First-principles data

* D019 InNi3: r2SCAN meta-GGA density of states within about 0.4 eV of the Fermi level 0.854 states/eV per atom, spin polarisation near the Fermi level -40.38 %, largest spin moment on one atom 0.267 μB
* NiPdK2H6 in P-3m1, No. 164, neutral Ni interstitial, 30-atom cell, from the pure elements: r2SCAN meta-GGA defect formation energy 1.2 eV
* NbW, (010) film, about 11 Å thick ({100} on the underlying cubic axes): HISS density of states within about 0.2 eV of the Fermi level 0.730 states/eV per atom
* TiRhP in P-62m, (10-10) surface, 16.2 Å film: HSEsol calculated band gap 0.0 eV
* VBaAsO6 in P312, No. 149: HSE06 hybrid DFT volume 14 Å³ per atom
* TaW5 in C2/m: BEEF-vdW density of states within about 0.2 eV of the Fermi level 0.375 states/eV per atom
* Zr2Ni4GaSb in P-3m1, neutral Sb vacancy, 32-atom cell, from the pure elements: r2SCAN meta-GGA defect formation energy 3.2 eV
* Zn5Cu4Pd, (110) surface slab, about 8 Å thick: HSE06 hybrid DFT (remark: doubtful) density of states within about 0.2 eV of the Fermi level 0.346 states/eV per atom
* Pd3B in Pnma, No. 62, substitutional Cu on the Pd site (13-fold site), 1 in 24: HSE06 hybrid DFT (remark: doubtful: it includes the strain energy of another functional's geometry) substitution energy 0.5 eV
* Ag2Au2La(100) surface in I4/mmm, No. 139, 10.0 Å film: r2SCAN meta-GGA surface energy 1.1 J/m²
* SnPd5Mg6 in C2/m, No. 12, neutral interstitial N, 24-atom cell: r2SCAN+rVV10 density of states within about 0.4 eV of the Fermi level 0.301 states/eV per atom
* Mo2PbCaO8 in I-4, No. 82: mBEEF volume 14 Å³ per atom
* In5GaSe3S3 in Cm: MACE-MPA-0+D3(BJ) (machine-learned potential) bulk modulus 29 GPa
* Al4AgCo2 in R-3m, No. 166: EAM (force field) (remark: doubtful: it relaxed to a cell whose proportions differ from the given one's by over 8%) volume 15 Å³ per atom
* Pd6ZnSi in I4/mmm, (100) surface, 6.1 Å film: PET-OMat-S (machine-learned potential) surface energy 1.2 J/m²
* GaSF in Pnnm, sheet, 4 layers: r2SCAN meta-GGA calculated band gap 3.9 eV